Computed values

Compound & Symmetry & Case & Method & Remark & E_f [eV] \\
\hline
InZn12 & C2/m & neutral vacant Zn site (Vac_Zn) (site 3 of 3), 26-atom cell, In-rich & DFT (LDA) & doubtful: it includes the strain energy of another functional's geometry & 1.2 \\